| Crystal | Symmetry | Case | Theory | Remark | Diagonal element of the isotropic on-site force-constant matrix of Gd [eV/Å²] |
|---|---|---|---|---|---|
| 3C-silicon carbide | F$\bar{4}$3m | gadolinium incorporated on the silicon sublattice, charge -1 | HSE06 | from a small supercell, whose images affect the defect strongly | 23.4 |